Computed values

ScAgGa in P-62m by MACE-MPA-0 (machine-learned potential) => shear modulus (Hill average) 33.15 GPa, Young's modulus (Hill average) 87.25 GPa, elastic constant C11 141.3 GPa, elastic constant C12 56.64 GPa, elastic constant C13 66.85 GPa, elastic constant C33 78.80 GPa
Cu2CdSiSSe3 in Cm by PBEsol => mean electron effective mass 0.09 m_e
Au4Ca3Sr in P4/mmm, no. 123 by r2SCAN+SOC => density of states within about 0.4 eV of the Fermi level 0.564 states/eV per atom
In2Al2BN2As3 in Pm, no. 6 by HSE06 (remark: doubtful: it includes the strain energy of another functional's geometry) => formation energy -0.2 eV/atom